| Compound | System | Method | Remark | Initial-state O 1s core-level binding energy shift relative to the O average in the defect-free film [eV] | Change in the atom's initial-state O 1s binding energy on introducing the defect [eV] |
|---|---|---|---|---|---|
| amorphous oxide of In and Zn in the atomic ratio 1:1 | O atom (bonded to 3 In and 1 Zn; 3.76 Å from the defect) at an O vacancy with one H 3.4 Å away (charge -1; as H on metal; the missing O was bonded to 3 In and 1 Zn; the metals nearest to the vacant site are Zn at 1.6 Å, In at 1.9 Å, In at 1.9 Å, In at 2.8 Å and In at 3.4 Å) | r2SCAN | not checked against measurements; a learned potential made the glass; it may ionize in a larger cell; metals trap two of the electrons, and in HSE06 such forms are almost never as stable as charge +1; without the cell's charged background, about 0.2 eV higher per unit of positive charge; with the core hole its sign may differ | 0.49 | 0.17 |
| amorphous 3:2:1 indium-gallium-zinc oxide | O atom (of a hydroxyl; neighbours Ga at 1.89 Å (which has 4 O), In at 2.22 Å (6 O); H at 0.970 Å; 0.97 Å from the defect) at an O vacancy holding two H (charge +2; as one H on metal and a hydroxyl; the missing O was bonded to 1 In, 1 Ga and 1 Zn; nearest metals Zn at 1.9 Å, Ga at 1.9 Å, In at 2.3 Å, Ga at 3.3 Å and In at 3.7 Å) | r2SCAN | not checked against measurements; a learned potential made the glass; without the cell's charged background, about 0.2 eV higher per unit of positive charge; with the core hole its sign may differ | 1.11 | 1.12 |
| amorphous 5:1:6 indium-gallium-zinc oxide | O atom (bonded to 2 In and 3 Zn; 2.71 Å from the defect) at an O vacancy holding one H (charge +1; as H on metal; the missing O was bonded to 1 In and 2 Zn; nearest metals Zn at 1.9 Å, Zn at 2.0 Å, In at 2.3 Å, Zn at 2.8 Å and Zn at 3.1 Å) | r2SCAN | not checked against measurements; a learned potential made the glass; includes a lasting rearrangement of the glass; without the cell's charged background, about 0.2 eV higher per unit of positive charge; with the core hole its sign may differ | 0.22 | 0.15 |
| amorphous oxide of In and Ga in the atomic ratio 1:1 | O atom (bonded to 2 In and 1 Ga; to 3 In and 1 Ga without the defect; 2.91 Å from the defect) at an O vacancy holding one H (charge -1; as H on metal; the missing O was bonded to 2 In and 1 Ga; nearest metals Ga at 1.9 Å, In at 2.3 Å, In at 2.5 Å, In at 3.6 Å and Ga at 3.7 Å) | r2SCAN | not checked against measurements; a learned potential made the glass; it may ionize in a larger cell; metals trap two of the electrons, and in HSE06 such forms are almost never as stable as charge +1; without the cell's charged background, about 0.2 eV higher per unit of positive charge; with the core hole its sign may differ | 0.27 | -0.30 |
| amorphous oxide of In and Zn in the atomic ratio 5:1 | O atom (bonded to 4 In; 3.00 Å from the defect) at an O vacancy (charge +2; the missing O was bonded to 3 In; nearest metals In at 2.1 Å, In at 2.1 Å, In at 2.7 Å, Zn at 3.0 Å and In at 3.8 Å) | r2SCAN | not checked against measurements; a learned potential made the glass; without the cell's charged background, about 0.2 eV higher per unit of positive charge; with the core hole its sign may differ | -0.02 | -0.04 |
| amorphous 4:1:1 indium-gallium-zinc oxide | O atom (bonded to 2 In and 1 Ga; 2.66 Å from the defect) at interstitial H (charge -1; as H on metal; nearest metals Zn at 1.6 Å, In at 2.4 Å, Ga at 2.9 Å, In at 3.0 Å and In at 3.0 Å) | r2SCAN | not checked against measurements; a learned potential made the glass; usually not the lowest form at this charge; without the cell's charged background, about 0.2 eV higher per unit of positive charge; with the core hole its sign may differ | -0.25 | -0.16 |
| amorphous Ga2O3 | O atom (bonded to 3 Ga; 3.64 Å from the defect) at interstitial H (charge -1; as H on metal; nearest metals Ga at 1.5 Å, Ga at 2.4 Å, Ga at 3.1 Å, Ga at 3.2 Å and Ga at 3.3 Å) | r2SCAN | not checked against measurements; a learned potential made the glass; usually not the lowest form at this charge; without the cell's charged background, about 0.2 eV higher per unit of positive charge; with the core hole its sign may differ | -0.07 | -0.13 |
| amorphous In-Ga-Zn oxide (In:Ga:Zn = 1:3:6) | O atom (bonded to 1 In, 1 Ga and 1 Zn; 3.48 Å from the defect) at an O vacancy (charge 0; the missing O was bonded to 1 In, 1 Ga and 2 Zn; nearest metals Zn at 1.6 Å, Zn at 1.7 Å, In at 2.2 Å, Ga at 2.4 Å and Zn at 2.8 Å) | r2SCAN | not checked against measurements; a learned potential made the glass; with the core hole its sign may differ | -0.34 | -0.20 |
| amorphous In-Ga-Zn oxide (In:Ga:Zn = 2:3:1) | O atom (bonded to 1 In, 1 Ga and 1 Zn; 2.56 Å from the defect) at an O vacancy holding two H (charge 0; as two H on metals; the missing O was bonded to 2 In and 1 Ga; nearest metals Ga at 1.8 Å, In at 2.1 Å, In at 2.5 Å, Ga at 3.0 Å and Zn at 3.0 Å) | r2SCAN | not checked against measurements; a learned potential made the glass; with the core hole its sign may differ | -0.10 | 0.24 |
| amorphous 5:1:3 indium-gallium-zinc oxide | O atom (bonded to 2 In and 2 Zn; 3.07 Å from the defect) at two interstitial H from a split H2 (charge 0; as one H on metal and a hydroxyl; the metals nearest to either H are Zn at 1.7 Å, Zn at 2.0 Å, In at 2.5 Å, In at 2.6 Å and In at 2.6 Å) | r2SCAN | not checked against measurements; a learned potential made the glass; with the core hole its sign may differ | -0.19 | -0.12 |
| amorphous oxide of In and Ga in the atomic ratio 1:5 | O atom (bonded to 1 In and 2 Ga; 2.64 Å from the defect) at an O vacancy with one H 3.2 Å away (charge -1; as H on metal; the missing O was bonded to 3 Ga; the metals nearest to the vacant site are Ga at 1.6 Å, In at 1.8 Å, Ga at 2.1 Å, Ga at 3.1 Å and Ga at 3.4 Å) | r2SCAN | not checked against measurements; a learned potential made the glass; metals trap two of the electrons, and in HSE06 such forms are almost never as stable as charge +1; without the cell's charged background, about 0.2 eV higher per unit of positive charge; with the core hole its sign may differ | -0.41 | 0.17 |
| amorphous 2:1:2 indium-gallium-zinc oxide | O atom (bonded to 2 In and 1 Ga; 3.32 Å from the defect) at an O vacancy holding one H (charge +1; as H on metal; the missing O was bonded to 2 Ga and 1 Zn; nearest metals Ga at 1.7 Å, Zn at 2.1 Å, Ga at 2.8 Å, Zn at 2.9 Å and In at 3.4 Å) | r2SCAN | not checked against measurements; a learned potential made the glass; includes a lasting rearrangement of the glass; without the cell's charged background, about 0.2 eV higher per unit of positive charge; with the core hole its sign may differ | 0.03 | 0.38 |
| amorphous Ga-Zn oxide (Ga:Zn = 5:1) | O atom (bonded to 2 Ga and 1 Zn; 4.00 Å from the defect) at interstitial H (charge -1; as H on metal; nearest metals Ga at 1.7 Å, Ga at 1.9 Å, Ga at 2.7 Å, Ga at 3.3 Å and Ga at 3.4 Å) | r2SCAN | not checked against measurements; a learned potential made the glass; usually not the lowest form at this charge; without the cell's charged background, about 0.2 eV higher per unit of positive charge; with the core hole its sign may differ | 0.03 | -0.02 |
| amorphous Ga-Zn oxide (Ga:Zn = 1:2) | O atom (bonded to 1 Ga and 2 Zn; 3.90 Å from the defect) at interstitial H (charge -1; as a hydroxyl; nearest metals Ga at 2.3 Å, Zn at 2.4 Å, Ga at 2.6 Å, Ga at 2.7 Å and Zn at 2.8 Å) | r2SCAN | not checked against measurements; a learned potential made the glass; it may ionize in a larger cell; metals trap two of the electrons, and in HSE06 such forms are almost never as stable as charge +1; without the cell's charged background, about 0.2 eV higher per unit of positive charge; with the core hole its sign may differ | -0.16 | 0.13 |
| amorphous In-Zn oxide (In:Zn = 2:1) | O atom (neighbours In at 2.07 Å (which has 5 O), In at 2.10 Å (5 O), In at 2.13 Å (5 O); 2.63 Å from the defect) at an O vacancy (charge 0; the missing O was bonded to 3 In and 1 Zn; nearest metals In at 1.6 Å, In at 2.1 Å, In at 2.4 Å, Zn at 2.7 Å and In at 3.7 Å) | r2SCAN | not checked against measurements; a learned potential made the glass; it may ionize in a larger cell; with the core hole its sign may differ | 0.03 | 0.33 |
| amorphous Ga-Zn oxide (Ga:Zn = 2:1) | O atom (bonded to 2 Ga and 1 Zn; 2.20 Å from the defect) at interstitial H (charge -1; as a hydroxyl; nearest metals Ga at 2.5 Å, Zn at 2.5 Å, Zn at 2.5 Å, Ga at 3.0 Å and Ga at 3.0 Å) | r2SCAN | not checked against measurements; a learned potential made the glass; metals trap two of the electrons; includes a lasting rearrangement of the glass; without the cell's charged background, about 0.2 eV higher per unit of positive charge; with the core hole its sign may differ | -0.04 | 0.30 |
| amorphous oxide of In and Ga in the atomic ratio 3:1 | O atom (bonded to 3 In and 1 Ga; 3.41 Å from the defect) at interstitial H (charge +1; as a hydroxyl; nearest metals Ga at 2.5 Å, In at 2.5 Å, In at 2.6 Å, In at 2.6 Å and In at 3.1 Å) | r2SCAN | not checked against measurements; a learned potential made the glass; without the cell's charged background, about 0.2 eV higher per unit of positive charge; with the core hole its sign may differ | 0.22 | 0.11 |
| amorphous In-Zn oxide (In:Zn = 1:2) | O atom (of a hydroxyl; neighbours Zn at 1.97 Å (which has 4 O), Zn at 2.02 Å (4 O), Zn at 2.14 Å (4 O); H at 0.969 Å; 0.97 Å from the defect) at interstitial H (charge -1; as a hydroxyl; nearest metals Zn at 2.5 Å, Zn at 2.6 Å, Zn at 2.7 Å, Zn at 2.8 Å and Zn at 2.9 Å) | r2SCAN | not checked against measurements; a learned potential made the glass; it may ionize in a larger cell; metals trap two of the electrons, and in HSE06 such forms are almost never as stable as charge +1; includes a lasting rearrangement of the glass; without the cell's charged background, about 0.2 eV higher per unit of positive charge; with the core hole its sign may differ | 0.95 | 0.57 |
| amorphous 1:2:1 indium-gallium-zinc oxide | O atom (bonded to 1 In, 1 Ga and 1 Zn; 2.92 Å from the defect) at an O vacancy holding two H (charge +2; as one H on metal and a hydroxyl; the missing O was bonded to 2 Ga and 1 Zn; nearest metals Ga at 1.7 Å, Zn at 2.1 Å, Ga at 2.9 Å, Ga at 3.1 Å and Zn at 3.3 Å) | r2SCAN | not checked against measurements; a learned potential made the glass; includes a lasting rearrangement of the glass; without the cell's charged background, about 0.2 eV higher per unit of positive charge; with the core hole its sign may differ | 0.29 | -0.07 |
| amorphous oxide of In and Ga in the atomic ratio 1:2 | O atom (bonded to 1 In and 2 Ga; 2.51 Å from the defect) at an O vacancy (charge +2; the missing O was bonded to 1 In and 2 Ga; nearest metals Ga at 1.7 Å, Ga at 2.0 Å, In at 2.5 Å, Ga at 3.0 Å and Ga at 3.0 Å) | r2SCAN | not checked against measurements; a learned potential made the glass; without the cell's charged background, about 0.2 eV higher per unit of positive charge; with the core hole its sign may differ | -0.03 | 0.45 |
| amorphous 3:1:2 indium-gallium-zinc oxide | O atom (of a hydroxyl; neighbours Zn at 2.07 Å (which has 4 O), Zn at 2.07 Å (4 O), In at 2.26 Å (6 O); H at 0.967 Å; 0.97 Å from the defect) at an O vacancy holding two H (charge +2; as one H on metal and a hydroxyl; the missing O was bonded to 4 In; nearest metals In at 2.1 Å, In at 2.3 Å, In at 2.3 Å, In at 2.6 Å and Ga at 3.5 Å) | r2SCAN | not checked against measurements; a learned potential made the glass; without the cell's charged background, about 0.2 eV higher per unit of positive charge; with the core hole its sign may differ | 1.09 | 1.18 |
| amorphous oxide of Ga and Zn in the atomic ratio 1:1 | O atom (bonded to 2 Ga and 1 Zn; 4.00 Å from the defect) at interstitial H (charge -1; as a hydroxyl; nearest metals Zn at 2.3 Å, Zn at 2.4 Å, Ga at 2.6 Å, Zn at 2.9 Å and Ga at 2.9 Å) | r2SCAN | not checked against measurements; a learned potential made the glass; metals trap two of the electrons; includes a lasting rearrangement of the glass; without the cell's charged background, about 0.2 eV higher per unit of positive charge; with the core hole its sign may differ | -0.28 | 0.05 |
| amorphous oxide of In and Ga in the atomic ratio 2:1 | O atom (of a hydroxyl; neighbours Ga at 1.94 Å (which has 5 O), In at 2.26 Å (4 O), In at 2.50 Å (6 O); H at 0.983 Å; 0.98 Å from the defect) at interstitial H (charge -1; as a hydroxyl; nearest metals Ga at 2.5 Å, In at 2.7 Å, In at 2.8 Å, In at 3.0 Å and In at 3.1 Å) | r2SCAN | not checked against measurements; a learned potential made the glass; it may ionize in a larger cell; metals trap two of the electrons, and in HSE06 such forms are almost never as stable as charge +1; includes a lasting rearrangement of the glass; without the cell's charged background, about 0.2 eV higher per unit of positive charge; with the core hole its sign may differ | 0.27 | -0.01 |
| amorphous InGaZnO4 | O atom (bonded to 1 In and 2 Ga; 2.67 Å from the defect) at an O vacancy (charge +2; the missing O was bonded to 2 In and 2 Ga; nearest metals In at 2.2 Å, Ga at 2.3 Å, Ga at 2.4 Å, In at 2.7 Å and Ga at 3.3 Å) | r2SCAN | not checked against measurements; a learned potential made the glass; without the cell's charged background, about 0.2 eV higher per unit of positive charge; with the core hole its sign may differ | -0.24 | 0.24 |
| amorphous 10:1:1 indium-gallium-zinc oxide | O atom (bonded to 2 In and 1 Ga; 3.57 Å from the defect) at an O vacancy with one H 2.5 Å away (charge -1; as H on metal; the missing O was bonded to 3 In and 1 Ga; the metals nearest to the vacant site are Ga at 1.6 Å, In at 2.1 Å, In at 2.2 Å, In at 2.4 Å and In at 3.6 Å) | r2SCAN | not checked against measurements; a learned potential made the glass; the structure isn't a minimum in HSE06; metals trap two of the electrons, and in HSE06 such forms are almost never as stable as charge +1; without the cell's charged background, about 0.2 eV higher per unit of positive charge; with the core hole its sign may differ | -0.09 | -0.07 |
| amorphous 1:1:2 indium-gallium-zinc oxide | O atom (bonded to 2 In and 2 Zn; 3.88 Å from the defect) at interstitial H (charge +1; as a hydroxyl; nearest metals Zn at 2.5 Å, Zn at 2.5 Å, In at 2.7 Å, In at 2.7 Å and In at 2.7 Å) | r2SCAN | not checked against measurements; a learned potential made the glass; includes a lasting rearrangement of the glass; without the cell's charged background, about 0.2 eV higher per unit of positive charge; with the core hole its sign may differ | 0.30 | 0.11 |
| amorphous In-Ga-Zn oxide (In:Ga:Zn = 1:4:1) | O atom (bonded to 3 Ga and 1 Zn; 3.09 Å from the defect) at an O vacancy holding one H (charge +1; as H on metal; the missing O was bonded to 2 Ga; nearest metals Ga at 1.8 Å, Ga at 2.4 Å, Zn at 2.7 Å, Ga at 2.9 Å and Zn at 3.0 Å) | r2SCAN | not checked against measurements; a learned potential made the glass; without the cell's charged background, about 0.2 eV higher per unit of positive charge; with the core hole its sign may differ | 0.43 | 0.12 |
| amorphous oxide of In and Zn in the atomic ratio 1:5 | O atom (bonded to 1 In and 3 Zn; 3.74 Å from the defect) at interstitial H (charge +1; as a hydroxyl; nearest metals Zn at 2.4 Å, Zn at 2.4 Å, Zn at 2.5 Å, In at 2.7 Å and Zn at 2.7 Å) | r2SCAN | not checked against measurements; a learned potential made the glass; without the cell's charged background, about 0.2 eV higher per unit of positive charge; with the core hole its sign may differ | 0.01 | -0.06 |
| amorphous oxide of Ga and Zn in the atomic ratio 1:5 | O atom (bonded to 4 Zn; 3.14 Å from the defect) at an O vacancy holding two H (charge 0; as two H on metals; the missing O was bonded to 1 Ga and 3 Zn; nearest metals Ga at 1.8 Å, Zn at 2.0 Å, Zn at 2.7 Å, Zn at 2.8 Å and Zn at 3.1 Å) | r2SCAN | not checked against measurements; a learned potential made the glass; with the core hole its sign may differ | 0.57 | 0.21 |
| amorphous 2:1:3 indium-gallium-zinc oxide | O atom (bonded to 1 In, 1 Ga and 2 Zn; 2.84 Å from the defect) at an O vacancy (charge 0; the missing O was bonded to 3 In and 1 Zn; nearest metals In at 1.9 Å, Zn at 2.3 Å, In at 2.4 Å, In at 2.5 Å and Zn at 2.8 Å) | r2SCAN | not checked against measurements; a learned potential made the glass; it may ionize in a larger cell; with the core hole its sign may differ | 0.45 | 0.01 |